1. Al2 B4 N5 P1 [R3], two-dimensional structure, number of layers: 2: rev-vdW-DF2 cleaving energy 0.50 J/m²
2. As4 Ga7 P2 Sb1 [Cm]: DFT (r2SCAN) calculated ε(lowest unoccupied) − ε(highest occupied) 0.161 eV